{"compound": "(1 0 0) MgSiO₃ surface", "space_group": "C2/m", "system": "t_film = 20.7 Å", "method": "DFT-PBE", "remark": "doubtful: it includes the strain energy of another functional's geometry", "surface energy [J m-2]": 0.8}
{"compound": "(112̄0) Co₂PdNi surface", "space_group": "R3̄m", "system": "t_film = 5.1 Å", "method": "EAM (force field)", "surface energy [J m-2]": 1.9}
{"compound": "GaAlS3", "space_group": "C2/m", "system": "(001) surface, 13.5 Å film", "method": "PBE+D3", "remark": "doubtful: it includes the strain energy of another functional's geometry", "surface energy [J m-2]": 0.8}
{"compound": "(112̄0) RbTlSnF₆ surface", "space_group": "P3m1", "system": "t_film = 6.2 Å", "method": "PET-OMAD-S (machine-learned potential)", "surface energy [J m-2]": 0.2}
{"compound": "(112̄0) ordered Ga₀.₈Al₀.₂Sb surface", "space_group": "R3m", "system": "t_film = 8.7 Å", "method": "PBE+D3", "remark": "doubtful: it includes the strain energy of another functional's geometry", "surface energy [J m-2]": 0.6}
{"compound": "(1 0 0) D022 TaAl₃ surface", "system": "t_film = 11.5 Å", "method": "PET-MAD-S 1.6 (machine-learned potential)", "surface energy [J m-2]": 2.2}
{"compound": "(0 1 0) GeSc₂SeTe₃ surface", "space_group": "Imm2", "system": "t_film = 14.5 Å", "method": "DFT (LDA)", "remark": "doubtful: it includes the strain energy of another functional's geometry", "surface energy [J m-2]": 0.4}
{"compound": "(1 0 0) ordered Si₁.₅Ge₀.₅C surface", "space_group": "C2", "system": "t_film = 15.2 Å", "method": "SevenNet-0 (machine-learned potential)", "surface energy [J m-2]": 0.9}
{"compound": "(1 1 1) CaF2-type CoSi₂ surface", "system": "t_film = 18.4 Å", "method": "RPBE", "remark": "doubtful: it includes the strain energy of another functional's geometry", "surface energy [J m-2]": 1.3}
{"compound": "Al3Co", "space_group": "Pm-3m", "system": "(111) surface, 4.3 Å film", "method": "DFT-PBE", "remark": "doubtful: it includes the strain energy of another functional's geometry", "surface energy [J m-2]": 0.9}
{"compound": "(0 0 1) CaMgO₄ surface", "space_group": "P2₁/c", "system": "t_film = 7.7 Å", "method": "DFT-PBEsol", "surface energy [J m-2]": 0.7}
{"compound": "(101̄0) wurtzite GaP surface", "system": "t_film = 10.0 Å", "method": "DFT-PBE", "remark": "doubtful: it includes the strain energy of another functional's geometry", "surface energy [J m-2]": 0.6, "expt.": "GaP (F-43m): surface energy = 1.5 J/m² (single crystal, (110) face, indentation bend fracture)"}